Simulation summary

tetragonal La3SiH4 in P4/mmm | PBEsol | electrical resistivity at 300 K 56.3 micro-ohm cm
tetragonal Co2LaB2N in I4/mmm | r2SCAN | electrical resistivity at 300 K 22.7 micro-ohm cm